DFT results

CaCuPuS₃ (space group Cmcm) | r²SCAN | band centre from the valence band top (filled shells, S 3p) -3.67 eV
BaAuPuTe3 (space group Cmcm) | r2SCAN+rVV10 | band centre from the valence band top (filled shells, Pu 5f) -1.12 eV | electrons per atom (filled shells, Te 5s) 1.7 | band centre from the valence band top (filled shells, Te 5s) -11.30 eV | electrons per atom (filled shells, Te 5p) 4.7 | band centre from the valence band top (filled shells, Te 5p) -2.80 eV
RbLuZnSe₃ (space group Cmcm) | r2SCAN+rVV10 | band centre from the valence band top (filled shells, Zn 3d) -6.56 eV | electrons per atom (filled shells, Se 4p) 4.9 | band centre from the valence band top (filled shells, Se 4p) -1.98 eV
Na₃ScSb₂Te₆ (space group C2/m) | r2SCAN+rVV10 | band centre from the valence band top (filled shells, Te 5s) -10.81 eV | electrons per atom (filled shells, Te 5p) 4.7 | band centre from the valence band top (filled shells, Te 5p) -2.23 eV